We ran r2SCAN+rVV10 on Hf$_{0.5}$Zr$_{0.5}$O$_2$ (polar orthorhombic Pca2₁) doped with La on 6.25% of the cation sublattice and charge-balanced by vacancies on 1.56% of O sites ((001) growth plane, 0% biaxial strain, disorder represented by a single quasi-random Hf$_{15}$Zr$_{15}$La$_2$O$_{63}$ supercell) and found that its volume/cation is 34.17 Å³, its ⟨δ$_{polar}$⟩ of the anions from fluorite sites is 0.277 Å and its average in-plane stress (positive = tensile, negative = compressive) is 0.0 GPa.